According to WC, InGa2N2As [Cm] (remark: doubtful: it includes the strain energy of another functional's geometry) has an energy of mixing from In3N2As and Ga3N2As in the Imm2 structure of 0.490 meV/atom.